Simulation summary

RbScO2 (R-3m) by DFT-r2SCAN → shear elastic modulus 65 GPa, Young's modulus E 163 GPa
nickelous oxide (Fm-3m) by r2SCAN+U → shear elastic modulus 108 GPa, Young's modulus E 277 GPa; vs lab value: shear modulus = 84 GPa (298 K, fully dense), Young's modulus = 220 GPa (298 K, fully dense)
Hf<sub>4</sub>Se (P2/c) by DFT-r2SCAN → shear elastic modulus 49 GPa, Young's modulus E 128 GPa
Pt<sub>2</sub>InSe<sub>3</sub> (P-3m1) by r2SCAN+rVV10 → shear elastic modulus 31 GPa, Young's modulus E 80 GPa
Ti<sub>5</sub>Al<sub>2</sub>Sn (I4/mmm) by DFT-r2SCAN → shear elastic modulus 70 GPa, Young's modulus E 175 GPa
Sr<sub>2</sub>Ni<sub>3</sub>Si<sub>2</sub> (Pmma) by DFT-r2SCAN → shear elastic modulus 38 GPa, Young's modulus E 98 GPa
VAs (Cmcm) by DFT-r2SCAN → shear elastic modulus 79 GPa, Young's modulus E 191 GPa
TiGeO<sub>4</sub> (I4<sub>1</sub>/amd) by DFT-r2SCAN → shear elastic modulus 65 GPa, Young's modulus E 177 GPa